Calculated properties

Formula & Space group & Case & measured & Functional & Remark & Result \\
\hline
melilite-type Y₂Be₂SiO₇ & - & T = 300 K & - & r2SCAN & - & lattice thermal conductivity (a) 7.4 W/(m K); lattice thermal conductivity (b) 7.4 W/(m K); lattice thermal conductivity (c) 8.3 W/(m K) \\
LaCuMgS3 & P21/m & - & - & r2SCAN & - & rms displacement along one axis at 0 K (La) 0.036 Å; rms displacement along one axis at 0 K (Cu) 0.051 Å; rms displacement along one axis at 0 K (Mg) 0.060 Å; rms displacement along one axis at 0 K (S) 0.052 Å \\
Er₃CuSnS₇ & No. 173 & - & - & r2SCAN & - & electron Frohlich coupling 1.34; electron polaron binding 43 meV; electron polaron mass 0.82 m_e; hole Frohlich coupling 1.62; hole polaron binding 52 meV; hole polaron mass 1.3 m_e \\
Ag2FeAlO4 & P-3m1 & - & - & r2SCAN+U & - & rms displacement at 298 K (Ag, c) 0.066 Å; rms displacement at 298 K (Ag, perpendicular to c) 0.093 Å; rms displacement at 298 K (Fe, c) 0.081 Å; rms displacement at 298 K (Fe, perpendicular to c) 0.065 Å; rms displacement at 298 K (Al, c) 0.069 Å; rms displacement at 298 K (Al, perpendicular to c) 0.063 Å \\
Li2TeO4 & P4122 & at 300 K & - & r2SCAN & - & lattice thermal conductivity (a) 4.2 W/(m K); lattice thermal conductivity (b) 4.2 W/(m K); lattice thermal conductivity (c) 4.0 W/(m K) \\
PtS & No. 131 & - & - & r2SCAN & - & band gap's slope at 300 K (by vibrations at a fixed lattice) -0.19 meV/K; band gap's zero point shift (by vibrations at a fixed lattice) -29 meV; band gap's shift at 300 K (by vibrations at a fixed lattice) -72 meV \\
monoclinic Ga₂S₃ & No. 9 & - & - & r2SCAN & - & Frohlich mass (hole) 1.9 m_e; Frohlich mass (electron) 0.29 m_e \\
MnTa₂S₆ & No. 12 & T = 600 K & - & r2SCAN+rVV10 & - & cubic forces at classical thermal displacements percent of harmonic 20; four phonon percent of heat carrying phonons scattering 7; tunnelling percent of conductivity 2 \\
Hg₃Te₂Cl₂ & No. 199 & - & - & r2SCAN+rVV10 and r2SCAN & signs depend on the cell's orientation & piezoelectric stress coefficient (e14) -0.33 C/m² \\
FeAl3 & P42/mnm & - & - & r2SCAN & - & mean phonon frequency 279 cm-1; Debye temperature of the mean phonon frequency 534 K; widest phonon gap 11 cm-1; zero point energy 51.8 meV/atom; isochoric specific heat at 298 K 0.621 J/(g K) \\
Pt₅InSi & No. 123 & - & - & PBEsol with spin–orbit coupling & - & superconducting temperature at other mu star (0.10) 0.00 K; superconducting temperature at other mu star (0.16) 0.00 K \\
Ca₅Ge₃O₁₁ & No. 2 & - & - & r2SCAN & - & formation energy -2.72 eV/atom \\
MgTiRhGa & F-43m & - & - & r2SCAN & - & electronic permittivity 21.5; ionic permittivity 16.5; refractive index 4.64; birefringence 0.000; reflectance below the gap 0.417; electronic polarisability 12.4 Å³ per formula unit \\
gugiaite (Ca₂BeSi₂O₇) & - & - & refractive index 1.664 (gugiaite, at 589 nm, single value) & HSE06 & - & electronic permittivity 2.77; refractive index 1.66; birefringence 0.010; reflectance below the gap 0.062; electronic polarisability 12.1 Å³ per formula unit \\
Tl3Ga9O2S13 & P-6 & - & - & r2SCAN & - & vibrational free energy (50 K) 40 meV/atom; vibrational free energy (100 K) 35 meV/atom; vibrational free energy (200 K) 15 meV/atom; vibrational free energy (298 K) -15 meV/atom; vibrational free energy (600 K) -147 meV/atom; vibrational free energy (1000 K) -380 meV/atom \\
MgPdPt₂O₆ & No. 65 & - & - & r2SCAN & - & isochoric specific heat at 298 K 0.290 J/(g K) \\
KGeON & No. 29 & T = 300 K & - & r2SCAN & - & cubic forces at classical thermal displacements percent of harmonic 16; four phonon percent of heat carrying phonons scattering 10; tunnelling percent of conductivity 7 \\
SrGeS₂ & No. 6 & - & - & r2SCAN & - & mean phonon frequency (Sr) 116 cm-1; mean phonon frequency (Ge) 141 cm-1; mean phonon frequency (S) 210 cm-1 \\
SnS₂ & No. 166 & T = 600 K & - & r2SCAN+rVV10 & - & cubic forces at classical thermal displacements percent of harmonic 22; four phonon percent of heat carrying phonons scattering 8; tunnelling percent of conductivity 3 \\
Mg₂GaPN₄ & No. 31 & - & - & r2SCAN & - & rms displacement along one axis at 298 K (Mg) 0.069 Å; rms displacement along one axis at 298 K (Ga) 0.060 Å; rms displacement along one axis at 298 K (P) 0.052 Å; rms displacement along one axis at 298 K (N) 0.064 Å \\
Sr3Cr(BO3)3 & R-3 & at 600 K & - & r2SCAN+U & - & cubic forces at classical thermal displacements percent of harmonic 19; four phonon percent of heat carrying phonons scattering 8; tunnelling percent of conductivity 28 \\
rocksaline MgMoN₂ & - & - & - & r2SCAN with spin–orbit coupling & The undoped crystal's own electrons and holes change the coefficient by 10 μV/K or more up to 10¹⁸ per cm³ at 900 K, and the second set's often at heavier doping and lower temperature too. Those values hang on the gap, and on giving electrons and holes the same relaxation time. r2SCAN usually makes a gap too narrow. HSE06 gives these bands a gap of 1.24 eV & undoped carriers of each sign (600 K) 2.7e+16 per cm³; undoped carriers of each sign (900 K) 7.2e+17 per cm³ \\
Ca4Te2SeS & P2/m & holes & - & r2SCAN with spin–orbit coupling & - & Seebeck coefficient at 300 K (doping 1e+18 per cm³) 392 μV/K; Seebeck coefficient at 300 K (doping 1e+19 per cm³) 204 μV/K; Seebeck coefficient at 300 K (doping 1e+20 per cm³) 71 μV/K; Seebeck coefficient at 300 K (doping 1e+21 per cm³) 31 μV/K \\
Cu2MgSnTe4 & I-4 & - & - & r2SCAN with spin–orbit coupling & The undoped crystal's own electrons and holes change the coefficient by 10 μV/K or more up to 10¹⁹ per cm³ at 300 K, up to 10²⁰ at 600 K and up to 10²⁰ at 900 K, and the second set's often at heavier doping and lower temperature too. Those values, of which some even have their sign reversed, hang on the gap, and on giving electrons and holes the same relaxation time. r2SCAN usually makes a gap too narrow. HSE06 gives these bands a gap of 0.54 eV & undoped conductivity over relaxation time (300 K) 0.32 ×10¹⁸ per Ω m s; undoped conductivity over relaxation time (600 K) 1.9 ×10¹⁸ per Ω m s; undoped conductivity over relaxation time (900 K) 4.3 ×10¹⁸ per Ω m s \\
MnGeO3 & C2/c & - & - & r2SCAN+U & - & vibrational free energy (50 K) 69 meV/atom; vibrational free energy (100 K) 67 meV/atom; vibrational free energy (200 K) 58 meV/atom; vibrational free energy (298 K) 42 meV/atom; vibrational free energy (600 K) -44 meV/atom; vibrational free energy (1000 K) -213 meV/atom \\
LiH₂PO₃ & No. 33 & - & LiH2PO3 (phase not stated): refractive index 1.59 (single crystal, at 530 nm, greatest principal value) & r2SCAN & - & electronic permittivity 2.33; ionic permittivity 2.36; refractive index 1.53; birefringence 0.020; reflectance below the gap 0.044; electronic polarisability 5.27 Å³ per formula unit \\
ErBi₂O₄Br & No. 123 & - & - & r2SCAN & - & electronic permittivity 5.34; ionic permittivity 17.7; refractive index 2.31; birefringence 0.154; reflectance below the gap 0.157; electronic polarisability 19.4 Å³ per formula unit \\
Au₃SnP₇ & No. 11 & mobile holes (h⁺) & - & HSE06 with spin–orbit coupling & - & Seebeck coefficient at 300 K (doping 1e+18 per cm³) 470 μV/K; Seebeck coefficient at 300 K (doping 1e+19 per cm³) 277 μV/K; Seebeck coefficient at 300 K (doping 1e+20 per cm³) 118 μV/K; Seebeck coefficient at 300 K (doping 1e+21 per cm³) 23 μV/K \\
PtSi₃P₂ & No. 1 & - & - & r2SCAN & - & highest phonon frequency 525 cm-1; highest longitudinal phonon frequency at gamma 525 cm-1; mean phonon frequency 311 cm-1; Debye temperature of the mean phonon frequency 597 K; widest phonon gap 15 cm-1; zero point energy 57.9 meV/atom \\
Cs₂CdCr₄O₁₄·2H₂O & No. 2 & - & - & r2SCAN & - & highest polar longitudinal frequency 3466 cm-1 \\
Ca₂ZnP₂ & No. 36 & - & - & r2SCAN with spin–orbit coupling & - & undoped conductivity over relaxation time (a, 600 K) 3.1e-05 ×10¹⁸ per Ω m s; undoped conductivity over relaxation time (a, 900 K) 0.0041 ×10¹⁸ per Ω m s; undoped conductivity over relaxation time (b, 600 K) 6.9e-06 ×10¹⁸ per Ω m s; undoped conductivity over relaxation time (b, 900 K) 0.00094 ×10¹⁸ per Ω m s; undoped conductivity over relaxation time (c, 600 K) 6.4e-06 ×10¹⁸ per Ω m s; undoped conductivity over relaxation time (c, 900 K) 0.00099 ×10¹⁸ per Ω m s \\
ReO3-type AlF₃ & - & mobile holes (h⁺) & - & HSE06 with spin–orbit coupling & - & highest power factor over relaxation time (300 K) 41 ×10¹⁰ W/(m K² s); highest power factor over relaxation time (600 K) 66 ×10¹⁰ W/(m K² s); highest power factor over relaxation time (900 K) 80 ×10¹⁰ W/(m K² s) \\